{"compound": "non-crystalline InGaZnO₄", "system": "O atom (bonded to 1 In, 1 Ga and 1 Zn at 1.82 to 2.10 Å), defect-free quenched configuration #6", "method": "DFT (r2SCAN)", "remark": "such values missed their lab check; a learned potential made the glass", "C_Q(¹⁷O) [MHz]": -3.19, "quadrupolar asymmetry": 0.68}